{"formula": "bare wurtzite ZnO(10-10)", "case": "ligand transfer O* + GeF4 → O-GeF3* + F*, which hands F to a top Zn atom (originally bonded to 3 O), 1.34 nm² cell", "xc": "r2SCAN+rVV10", "remark": "the saddle covers only a later part of the step", "Bader atomic charge of the reacting zinc atom in the transition-state structure [e]": 1.34, "Bader atomic charge of the reacting oxygen atom in the transition-state structure [e]": -1.28, "Bader atomic charge of the reacting germanium atom in the transition-state structure [e]": 2.62, "Bader atomic charge of the reacting fluorine atom in the transition-state structure [e]": -0.75}
{"formula": "InP(110) (clean surface)", "case": "Cl atom (bonded to In of the surface) of reacted SiHCl3 (split into Cl2HSi (on P) and Cl (on In)), θ = 0.68 nm⁻²", "xc": "r2SCAN+rVV10", "remark": "other products may be lower", "r(Cl_ads–In_surf) [Å]": 2.38, "height h above the top non-H atom of the adsorbate-free slab [Å]": 1.7}
{"formula": "In on P's site near the interface of pseudomorphic In0.5Ga0.5As on InP(001)", "case": "5.2 Å into the InP from interface 1, at a site bonded to 4 In", "xc": "HSE06", "remark": "one site in one model", "net spin moment, q = -1 [μB]": 1, "shortest bond length of the In atom, to In, charge state -1 [Å]": 2.660, "partial charge of the indium atom from intrinsic atomic orbitals, charge state -1 [e]": -0.32, "largest Hirshfeld atomic magnetic moment, on In, in charge state -1 [μB]": 0.26}
{"formula": "hydroxylated α-cristobalite SiO2(101) (single silanols, 4.9 OH/nm²)", "case": "band of the O-H stretch of OH bonded to Si (one mode per cell) at the reacting site before the step O-SiMe3* + SiH2(NEt2)2 → O-SiH2(NEt2)* + SiMe3(NEt2) (earlier: SiMe3(NMe2) binds at O-H and loses NMe2 as HNMe2), in-plane cell area of 1.6 nm²", "xc": "rev-vdW-DF2", "remark": "such values missed their lab check in r2SCAN+rVV10", "harmonic vibrational wavenumber ν̃ [cm⁻¹]": 3653}
{"formula": "an S vacancy with added 2 H near the interface of amorphous HfO2 on monolayer WS2", "case": "1.5 Å into the monolayer WS2 from interface 1", "xc": "HSE06+D3(BJ)", "remark": "one site in one model; not checked against measurements", "E_bind(2 H) referenced to free atoms, positive for binding, q = -1 for both initial and final states [eV]": 5.22, "E_bind(2 H) referenced to free atoms, positive for binding, q = -2 for both initial and final states [eV]": 5.08, "binding energy (positive if bound) relative to 2 free H atoms (Fermi level at the CBM of monolayer WS2) [eV]": 5.22}
{"formula": "gas-phase dissociative electron attachment e⁻ + SePh2 → SePh + Ph⁻", "xc": "r2SCAN-D4//ωB97X-D3(BJ)", "remark": "not checked against measurements", "E_th (thermochemical, 0 K) [eV]": 1.99}
{"formula": "TiSi", "sg": "Pnma", "case": "Al migration by the vacancy mechanism, on Si's site, paired with a vacancy of Si, axes b < c < a", "xc": "optB86b-vdW on r2SCAN geometries", "remark": "the same calculation in r2SCAN missed its lab check", "activation energy of diffusion at a fixed vacancy concentration [eV]": 2.83}
{"formula": "an O vacancy near the interface of amorphous Al2O3 on monolayer WSe2", "case": "2.1 Å into the amorphous Al2O3 from interface 1, at a site bonded to 3 Al", "xc": "HSE06+D3(BJ)", "remark": "one site in one model", "net spin moment, q = 0 [μB]": 0.00, "shortest Al-Al distance across the vacancy in charge state 0 [Å]": 2.51}
{"formula": "rutile GeO2", "sg": "P4_2/mnm", "case": "gallium dopant on a germanium site (GaGe), net magnetization 1 μB (q = 0), 0 μB (q = -1)", "xc": "HSE06", "remark": "from an extrapolated curve; such values missed their lab check", "Franck–Condon relaxation energy in charge state 0 after a vertical transition from charge state -1 [eV]": 0.90, "S (q = 0, from the q = -1 geometry)": 19}
{"formula": "freestanding (001)-oriented ZrO2 thin film 6 cation layers thick, cut from the ferroelectric orthorhombic Pca2_1 phase", "case": "polarization along c, 1×2 surface cell, positive and negative polar surfaces bearing 2 OH⁻ and 2 H⁺ respectively, Ga-doped (2 on Zr sites, with 1 O vacancy, per 53 Å² cell), dopants in the surface cation layer on the positive side", "xc": "r2SCAN+rVV10", "remark": "not checked against measurements; includes a lasting rearrangement of the host", "mean effective coordination number (ECoN) of Ga": 4.45, "average length of the bonds formed by gallium [Å]": 1.907, "⟨q_Bader⟩ of Ga [e]": 1.92, "distance between the two closest Ga atoms [Å]": 3.48, "nearest oxygen vacancy–gallium distance [Å]": 2.57, "mean per-bond change in bond vector at large distances from the dopants [Å]": 0.01}
{"formula": "GaAs(110) clean surface", "case": "reaction SbH3(g) → SbH2* + H* (dissociative adsorption; SbH2 goes to the Ga atom and H to the As atom) at two bonded surface atoms (bare Ga and bare As), A = 1.35 nm² per surface cell", "xc": "RPBE//r2SCAN+rVV10", "remark": "r2SCAN+rVV10 missed its lab check on barriers", "activation energy from the adsorbed state [eV]": 0.91, "TS energy vs. separated reactants [eV]": 0.88, "reverse barrier height E_b,rev [eV]": 0.64}
{"formula": "a rearranged form of amorphous Ta2O5 with OH, after adsorbing 3.1 HCl per nm²", "case": "1.27 nm² cell", "xc": "RPBE//r2SCAN+rVV10", "remark": "one patch of a glass that a learned potential made; the starting surface has a lower form", "vacuum potential energy step change from the unmodified surface, relative to the deep-slab potential [eV]": 1.14}
{"formula": "Mn substituted on the Al site at the Al3Sc (L1₂) Σ11 (113)[1-10] symmetric tilt boundary", "case": "boundary loaded with 0.9 solute atoms per nm²", "xc": "r2SCAN + Landauer transport", "remark": "this method missed its lab check on pure metals' clean boundaries; what a magnetic solute adds depends strongly on the functional; may not be converged", "segregation-induced change in GB specific resistance [fΩ m²]": -0.12, "RA product [fΩ m²]": 1.61, "⟨R⟩, average electron reflection probability [%]": 48.0, "G/A (Landauer) [×10¹⁵ S/m²]": 0.2974}
{"formula": "HfO2", "sg": "Pca21", "case": "Sc on Hf's site, charge +1, spin 1, about C1 symmetry, nucleus: O with 3 Hf at 2.03 to 2.23 Å, 2.57 Å from the atom with the most spin", "xc": "HSE06", "remark": "a lower, rearranged state exists; the electron may be partly the host's own", "isotropic ¹⁷O HFCC [MHz]": -7.29, "¹⁷O anisotropic HFCC A_aniso (A∥ = A_iso + 2A_aniso) [MHz]": -7.96, "¹⁷O quadrupole coupling constant [MHz]": 2.17, "quadrupolar asymmetry parameter η_Q": 0.76, "integrated spin magnetization in the atom's Voronoi volume [electrons]": 0.091, "N_s↑ − N_s↓ in the atom's PAW sphere [electrons]": 0.003}
{"formula": "GaP", "case": "oxygen–sulfur defect pair (OP–SP), charge +1, spin 1/2, about Cs symmetry, nucleus: P with 4 Ga at 2.36 to 2.37 Å, 9.81 Å from the atom with the most spin", "xc": "r2SCAN on HSE06 geometries", "remark": "this charge is never the stable one", "integrated spin magnetization in the atom's Voronoi volume [electrons]": 0.004}
{"formula": "third transition state in the aqueous cleavage of the Si-N bond of Si(OSiH3)(NH2)2-NHSiH3 (a cluster model of silicon oxynitride) by OH⁻ with N(CH3)4⁺", "case": "3 further explicit waters, etchant at 1 mol/L, its parts already together, associative path; at this point: Si-N breaks", "xc": "ωB97M-V/SMD//B3LYP-D4", "Wiberg bond index of the Si–N bond to the leaving group": 0.17, "partial charge on the central Si from IAO population analysis [e]": 1.79, "IAO partial charge of the leaving nitrogen atom [e]": -0.99}
{"formula": "gaseous GaMe2(NHtBu)", "case": "name: (tert-butylamido)dimethylgallium", "xc": "binary-encounter-Bethe (BEB) theory on G0W0 levels//ωB97X-D3(BJ)", "remark": "this method missed its lab check", "maximum of the total ionization cross section σ_ion(E) for electron collisions [Å²]": 24.1}
{"formula": "In0.5Ga0.5As(110) (clean surface)", "case": "surface Ga atom (bonded to 3 As, and to O of the adsorbate; 0.6 Å below the adsorbate-free surface's top heavy atom) beside intact adsorbed H2O2, θ = 0.69 nm⁻²", "xc": "r2SCAN ΔSCF on r2SCAN+rVV10 geometries", "remark": "its lab check passed, but had no case like this; the alloy is an ordered stand-in; at best metastable, as a reacted form is lower", "Ga 2p3/2 CLS relative to the substrate component [eV]": 0.15, "ΔBE_initial(Ga 2p3/2) vs. substrate peak [eV]": -0.15, "Ga 2p3/2 final-state shift vs. the substrate line [eV]": 0.30}
{"formula": "amorphous HfOF2", "case": "ligand transfer F* + SiCl2(CH3)2 → Cl* + SiFCl(CH3)2, which hands Cl to a top Hf atom (originally bonded to 6 F), surface area of 1.39 nm² per cell", "xc": "r2SCAN+rVV10", "remark": "not checked against measurements; one site of one small amorphous model", "ΔE of the deepest bound state found vs. the separated reactants [eV]": -1.42, "ΔE_reaction, most strongly bound state found to noninteracting products [eV]": 1.21}
{"formula": "a-Ti48Si12C40", "case": "melt-quench model, fixed atomic positions", "xc": "LDA + Kubo-Greenwood on PBEsol geometries", "remark": "the same calculation in r2SCAN missed its lab check on glasses; some light atoms bonded to each other; a learned potential made the glass", "resistivity at 0 K [μΩ·cm]": 223}
{"formula": "Cu(P(CH3)3)Cp adsorbed on Al-terminated θ-CuAl2(001) precovered with 6.0 C2H5 per nm²", "case": "in-plane cell area 1.83 nm²", "xc": "r2SCAN+rVV10//rev-vdW-DF2", "remark": "the same calculation in rev-vdW-DF2 missed its lab check on clean surfaces; the search may have missed a lower arrangement of the layer", "formation energy (against Cu(P(CH3)3)Cp(g)) [eV]": -0.59}
{"formula": "diamond-cubic Ge", "sg": "Fd-3m", "case": "As on Ge's site next to C on Ge's site, net spin 0 μB at charge +1 and 1 μB at charge 0", "xc": "HISS", "remark": "a lower electronic state was found; the pair isn't bound at some charges; one vibration describes it poorly; from an extrapolated curve; such values missed their lab check", "S (q = 0, from the q = +1 geometry)": 43}
{"formula": "second transition state in the aqueous oxidation of the Si-Ge bond of Si(OH)-Ge at a corner of a ten-atom cage cut from silicon and capped with H, as on a (111) face, with Si elsewhere (a cluster model of SiGe) by H2O2", "case": "3 further explicit waters, etchant at 1 mol/L, multistep oxidation; at this point: H transfer", "xc": "ωB97M-V/SMD//B3LYP-D4", "Wiberg bond index of the Si–Ge bond to the leaving group": 0.64, "partial charge on the central Si from IAO population analysis [e]": 0.81, "IAO partial charge of the leaving germanium atom [e]": -0.16}
{"formula": "Sn(NMe2)4 adsorbed on fluorinated bixbyite In2O3(111), with 3.4 bridging F per nm²", "case": "coverage 0.56 per nm², intact", "xc": "rev-vdW-DF2//r2SCAN+rVV10", "remark": "not checked against measurements; a bond of the surface opens", "adsorption energy (negative if bound) [eV]": -2.30}
{"formula": "zinc-blende BN", "case": "carbon–hydrogen defect pair (C_N–H_i), charge -1, spin 1/2, about Cs symmetry, nucleus: B with 1 C at 1.56 Å and 3 N at 1.58 to 1.59 Å, 2.16 Å from the atom with the most spin", "xc": "HSE06", "remark": "this charge is never the stable one; in a test radical the isotropic part was over 25% off the all-electron value", "isotropic component of the boron-11 hyperfine interaction [MHz]": 26.6, "A_dip(¹¹B) (A∥ = A_iso + 2A_dip) [MHz]": 1.86}
{"formula": "otherwise H-covered Ge(001)-2×1", "case": "reaction GeCl4(g) → GeCl3* + Cl* (dissociative adsorption; GeCl3 goes to the Ge atom and Cl to the Sn atom) at the two atoms of one dimer (bare Ge and bare Sn), 2.56 nm² cell", "xc": "RPBE//r2SCAN+rVV10", "remark": "r2SCAN+rVV10 missed its lab check on barriers; the saddle covers only part of the step", "activation energy from the adsorbed state [eV]": 0.11, "TS energy vs. separated reactants [eV]": 0.42}
{"formula": "(100)-oriented Si0.5Ge0.5 with every surface dimer passivated as Si–OH and Ge–H, on alternate sides of the dimer row", "case": "etch step (*Ge)2(*GeH)Si(OH) + HF(g) → (*Ge)2SiF(OH) + *GeH2 (HF breaking the Si-Ge dimer bond), cleavage of the 2.46 Å bond of the Si initially coordinated by O at 1.66 Å and Ge at 2.39, 2.39 and 2.46 Å, cell area 1.22 nm²", "xc": "HSE06-D3(BJ)//r2SCAN+rVV10", "remark": "r2SCAN+rVV10 missed its lab check on barriers; one random arrangement of the alloy", "activation energy from the adsorbed state [eV]": 1.72, "E_TS (relative to separated reactants) [eV]": 1.13, "back-reaction barrier [eV]": 2.40}
{"formula": "Ru(acac)2(CO)2* → Ru(CH3C(O)CHC(CH2)O)(acac)(CO)2* + H* step on Ru(10-15) with 4.1 CH3 per 100 Å² preadsorbed", "case": "1.69 nm² cell, acac: acetylacetonate", "xc": "harmonic transition-state theory on RPBE//rev-vdW-DF2", "remark": "may be too fast, as any rise to the separated fragments isn't counted; the reactant is unbound in this method, so this means little", "log10 of the rate constant of the forward reaction in s⁻¹ at 200 °C": -2.3, "log10 of the rate constant of the forward reaction in s⁻¹ at 300 °C": 0.2, "log10 of the rate constant of the forward reaction in s⁻¹ at 400 °C": 2.0}
{"formula": "GaN", "case": "beryllium–vacancy defect pair (BeGa–VGa), charge -2, spin 1, about C1 symmetry, nucleus: Ga with 4 N at 1.93 to 1.97 Å, 1.93 Å from the atom with the most spin", "xc": "DD-PBE0 on HSE06 geometries", "remark": "the isotropic part lacks core polarization", "gallium-69 contact hyperfine constant [MHz]": -55.8, "dipolar hyperfine coupling T(⁶⁹Ga) (A∥ = A_iso + 2T) [MHz]": 2.06}
{"formula": "h-BN-like GaN with 8.33% In substitution on the cation sublattice, layers constrained to be planar", "case": "epitaxially strained to the (0001) plane of the wurtzite phase at -1% biaxial strain, single Ga44In4N48 SQS", "xc": "PBEsol", "remark": "not checked against measurements", "ΔE relative to the wurtzite film [meV per formula unit]": 590.0}
{"formula": "excess Y atom dissolved in methylated organosilicate (SiCOH), one –CH3 per Si", "case": "q = +1 e, averaged over the simulation cells", "xc": "PBEsol on r2SCAN geometries", "remark": "not checked against measurements; the glass is a bond-switching model; a saddle is unconfirmed; a lower path may be missing", "ΔE‡ for 10 Å migration from the lowest-energy site [eV]": 4.31}
{"formula": "thermal ALD of Cu on Cu(111) from [Cu(Me-amd)]2, then chd", "case": "doses: 10 Pa for 2 s then 100 Pa for 10 s, with 5 s purges, Me-amd: N,N'-dimethylacetamidinate, chd: 1,3-cyclohexadiene", "xc": "a mean-field microkinetic model on optB88-vdW//rev-vdW-DF2 (worse than guessing on published processes)", "remark": "this model missed its lab check; the precursor already loosens a ligand as it lands; the model has no sink for the precursor's carbon, so any that stays limits growth; unlimited, CVD-like growth from an endless supply of gas", "net growth per cycle (GPC) of Cu at 100 °C [atoms/nm²]": 0.34, "net growth per cycle (GPC) of Cu at 200 °C [atoms/nm²]": 44, "net growth per cycle (GPC) of Cu at 300 °C [atoms/nm²]": 6000, "net growth per cycle (GPC) of Cu at 400 °C [atoms/nm²]": 170000}